Computed values

When WSnBaO6 (P312) is calculated with HSE06, the Debye temperature from elastic constants is 323.4 K.
We ran PBEsol on SiSO (I212121) and found that its Debye temperature from elastic constants is 414.3 K.
When strontium carbonate (R3m) is calculated with PBEsol, the Debye temperature from elastic constants is 406.2 K.
When RbCs3S2 (P-4m2) is calculated with PBEsol, the Debye temperature from elastic constants is 129.0 K.